Calculated properties

Q: What does GFN1-xTB (tight binding) give for Mo4S3Se5 (space group Pm) (+0.5% uniaxial strain along [100]) (remark: doubtful: it relaxed to a cell whose proportions differ from the given one's by over 8%)?
A: The hole mass (harmonic mean over directions) is 1.180 m_e, the energy relative to the unstrained cell is 0.187 meV/atom and the uniaxial stress, positive in tension is 0.613 GPa.

Task: estimate the vdW-DF-cx result for ClCsGeI₂ (space group #25).
Answer: hole mass (harmonic mean over directions) 0.099 m_e

Q: What does r²SCAN give for C₂HfSi (space group #156) (uniaxial strain ε = -1% along [0001])?
A: The hole mass (harmonic mean over directions) is 1.477 m_e, the energy relative to the unstrained cell is 0.764 meV/atom and the uniaxial stress, positive in tension is -1.756 GPa.

Task: estimate the GGA-PBEsol result for AlIn₃P₄ (space group #156).
Answer: hole mass (harmonic mean over directions) 0.219 m_e

Q: What does optB88-vdW give for HfIn₂MgO₆ (space group #164) (under uniaxial strain of +2.25% in the [112̄0] direction, other dimensions fixed) (remark: doubtful)?
A: The hole mass (harmonic mean over directions) is 1.956 m_e.

Task: estimate the GGA-PBEsol result for O₄SiTi (space group #186) (remark: doubtful).
Answer: hole mass (harmonic mean over directions) 1.780 m_e

Task: estimate the LAK result for GaO₄V (space group #65) (at the lattice parameters of AlVO₄).
Answer: hole mass (harmonic mean over directions) 1.659 m_e

Task: estimate the PBE+D3 result for rutile SnO2 (space group P42/mnm) (+2% uniaxial strain along [100]).
Answer: hole mass (harmonic mean over directions) 1.762 m_e

Q: What does LDA give for O₄SnZn₃ (space group #156) (remark: doubtful: the gap is so narrow that the bands may be inverted)?
A: The hole mass (harmonic mean over directions) is 0.966 m_e.

Q: What does r²SCAN give for Ba₂O₆SnTi (space group #38) (under uniaxial strain of +2% in the [001] direction, other dimensions fixed) (remark: doubtful)?
A: The hole mass (harmonic mean over directions) is 1.195 m_e.

Q: What does GGA-PBE give for Hf₂O₆RbSc (space group #38) (at p = 2.5 GPa)?
A: The hole mass (harmonic mean over directions) is 1.819 m_e.

Q: What does WC give for ZnGeCS (space group Pmm2) (remark: doubtful: the gap is so narrow that the bands may be inverted)?
A: The hole mass (harmonic mean over directions) is 0.569 m_e.

Task: estimate the GGA-PBE result for GeO₈Si₃ (space group #143) (at p = 1.5 GPa).
Answer: hole mass (harmonic mean over directions) 1.837 m_e

Task: estimate the non-SCC DFTB (tight binding) result for wurtzite BN.
Answer: hole mass (harmonic mean over directions) 0.801 m_e

Q: What does optB86b-vdW give for In2AlPAs2 (space group Imm2) (+3% shear strain between [010] and [001])?
A: The hole mass (harmonic mean over directions) is 0.108 m_e.

Task: estimate the WC result for O₆Sr₂TiZr (space group #123) (at p = 3 GPa) (remark: doubtful).
Answer: hole mass (harmonic mean over directions) 1.237 m_e